Simulation summary

crystal; space group; case; functional; remark; result
SnSiO4; I41md; on the lattice of SiGeO4; HSE06+D3(BJ)-ATM; -; theoretical smallest direct gap 6.357 eV
ZrPt6Si6; P6/mmm, hexagonal; -; BLYP; -; formation energy -0.24 eV/atom
ScAl3N4; Cm, monoclinic; (100)-plane biaxial strain: +2%; r²SCAN; -; volume 11.5 Å³/atom
LiBaP; P-62m, hexagonal; (0001)-plane biaxial strain: +1.6%; GGA-PBEsol; without LO-TO splitting; highest zone-center phonon 284 cm-1
Hf2ZrS3Se3; P3m1, trigonal; (0001)-plane biaxial strain: -0.75%; r2SCAN+D3(BJ); -; electron effective mass 0.46 m_e
Sc2InN3; Immm, orthorhombic; -; GGA-PBEsol; without LO-TO splitting; highest zone-center phonon 547 cm-1
BiSb; P63mc; -; PET-MAD-S 1.6 (machine-learned potential); -; volume 40.9 Å³/atom
In2NAs; P-4m2; -; GGA-PBE; -; density of states within about 0.2 eV of the Fermi level 0.144 states/eV per atom